First-principles data

low-cristobalite SiO2(101) with surface Si–CH3 species at an areal density of 4.9 nm⁻², C atom (in C4F6; bonded to 2 F and C, and to C of the surface) of reacted hexafluorobutadiene (turned into C5H3F6 (with CH3 from the slab, on Si)), adsorbed at an areal density of 0.61/nm²; r²SCAN ΔSCF on r²SCAN+rVV10 geometries (remark: not checked against measurements; other products may be lower); core-level C 1s binding-energy shift (relative to C bonded to 2 F and C in gaseous C4F6) -1.34 eV; initial-state part of the C 1s shift (relative to C bonded to 2 F and C in gaseous C4F6) -0.82 eV; final-state (screening) part of the C 1s shift (relative to C bonded to 2 F and C in gaseous C4F6) -0.52 eV